bare W(110) surface, surface W atom (bonded to 10 W, and to Cl and Ti of the adsorbate; level with the adsorbate-free surface's top heavy atom; one of 4 alike) beside reacted TiCl4 (split into Cl2Ti (on W) and 2 × Cl (on W)), coverage = 0.88/nm2 | PBEsol ΔSCF on r2SCAN+rVV10 geometries (remark: its lab check passed, but had no case like this; other products may be lower) | binding energy of the W 4f7/2 photoemission line (zero at the Fermi level, calibrated using one measured line) 31.14 eV | W 4f7/2 BE shift from the substrate signal -0.26 eV
W(110)/a-HfO₂/W(110) (+6.2 O/nm²), W atom (bonded to 3 O at 2.06 to 2.27 Å and 5 W at 2.65 to 3.13 Å; in the electrode's outer plane) in a stack | PBEsol ΔSCF on r2SCAN geometries (remark: atoms' shifts narrowly missed their lab check; one small model of the interface; the stack has a lower, rebuilt form) | tungsten 4f7/2 photoelectron binding energy E_b below the Fermi level, calibrated to one experimental reference line 31.61 eV | W 4f chemical shift from the mean binding energy in the electrode interior 0.48 eV | W 4f core-level shift in the initial-state approximation, referenced to the mean line inside the electrode 0.59 eV | final-state contribution to the W 4f core-level shift relative to the mean line inside the electrode -0.11 eV
orthorhombic Hf0.5Zr0.5O2 between W(001) electrodes, W atom (bonded to 14 W at 2.70 to 3.25 Å; 3.1 Å into the electrode from the electrode's outer plane that the polarization points away from) in a stack | LAK ΔSCF on r2SCAN geometries (remark: atoms' shifts narrowly missed their lab check; one small model of the interface) | tungsten 4f7/2 photoelectron binding energy E_b below the Fermi level, calibrated to one experimental reference line 31.02 eV | W 4f chemical shift from the mean binding energy in the electrode interior 0.01 eV